Calculated properties

Sr3AlO4F (space group I4/mcm), K substituting for Sr (10-fold site), 1 in 12; hybrid DFT (HSE06) (remark: doubtful: it includes the strain energy of another functional's geometry); substitution energy: 4.63 eV
Ti4CoBi2 (space group I4/mcm); DFT (r2SCAN); N(E) within ~0.4 eV of E_F: 0.845 states/eV per atom
Cs2NH5(010) surface (space group Cm), 6.6 Å film; DFT-PBEsol; surface energy σ: 0.17 J/m^2
uranium difluoride dioxide (UO2F2) (space group R-3m), 2D slab, 2 layers; SOGGA; conduction band minimum below the vacuum level: 6.28 eV
Co2AlGe (space group Fm-3m), neutral Al antisite on the Co site, 32-atom cell, from the pure elements; BEEF-vdW (remark: doubtful: it includes the strain energy of another functional's geometry); formation energy E_f: 2.24 eV
Ti2InN MAX phase(10-10) surface, 13.2 Å film; r2SCAN+SOC (remark: doubtful: it includes the strain energy of another functional's geometry); surface energy σ: 2.28 J/m^2
ordered ScTa0.5Nb0.5Ge(001) surface (space group P-4m2), 7.4 Å film; v2-sregTM (remark: doubtful); N(E) within ~0.2 eV of E_F: 0.982 states/eV per atom
Sn3S2Se4, neutral Sn vacancy (next to 1 S and 5 Se) in a sheet, 27-atom cell; LAK (remark: doubtful); E_vac − E_VBM: 5.69 eV
platinum dinitride (PtN2) (space group Pa-3), Ta-for-Pt substitution, 1 in 8; DFT (r2SCAN); substitution energy: -0.52 eV
MnPd4(001) surface (space group I4/m), 7.8 Å film; HLE17 (remark: not the ground state); magnetic moment: 1.03 μB/atom
ordered Hf0.6Zr0.2Ti0.2Se2, 2D slab; optPBE-vdW; E_vac − E_VBM: 5.70 eV
wurtzite InN (space group P63mc), Hf substituting for In, 1 in 18; r2SCAN+SOC; substitution energy: -3.56 eV
Ti3MoCo2Cu2 (space group P4mm), neutral Co vacancy, 32-atom cell; DFT-PBEsol; largest host-atom relaxation distance: 0.089 angstrom
SrZrPt2(110) surface (space group P4/mmm), 9.6 Å film; r2SCAN+SOC; electron work function: 2.98 eV
Ga6Se5S (space group Cm); PBEsol+D3(BJ); harmonic mean of the directional hole effective masses: 0.272 m0
La6In2O (space group Fm-3m), neutral In vacancy, 36-atom cell; DFT (r2SCAN); mean radial displacement of the defect's first coordination shell (positive outward): 0.031 angstrom; largest host-atom relaxation distance: 0.127 angstrom
MgAg2GeO4 (space group I-4); DFT (r2SCAN); conduction-band effective mass: 0.30 m0
Zr2PdAl3 (space group R-3m), Ta-for-Zr substitution, 1 in 8; DFT-PBEsol; N(E) within ~0.4 eV of E_F: 0.845 states/eV per atom
Sc4P3Te (space group P63/mmc); AM05; N(E) within ~0.4 eV of E_F: 0.268 states/eV per atom
Li3AgHg2Si2Se8 (space group P1); PET-MAD-S 1.6 (machine-learned potential); incompressibility: 38 GPa
pyrochlore Lu2Ru2O7; PBEsol+DMFT; max. long-lived d moment (PM state): 1.688 μB; largest unscreened (instantaneous) d-shell local moment: 2.085 μB
Sc4PtCu2Ga (space group R-3m), Y-for-Sc substitution (14-fold site), 1 in 16; DFT-PBEsol; N(E) within ~0.4 eV of E_F: 0.681 states/eV per atom
Ba4Pd4Li3AgZn4 (space group R3m); DFT-PBEsol; N(E) within ~0.4 eV of E_F: 0.514 states/eV per atom; alloy formation enthalpy from the R3m parent compounds BaPdAgZn and BaPdLiZn: -4.344 meV/atom
Ge2PtS2Te2 (space group C2/m), 2D slab, 3 layers; vdW-DF-cx; calculated direct gap E_g,dir: 0.616 eV